First-principles data

Q: What does HSE06 hybrid DFT give for BeMgCa2Sb2H2 [P3m1] (2/2 SL)?
A: The calculated band gap is 1.3 eV.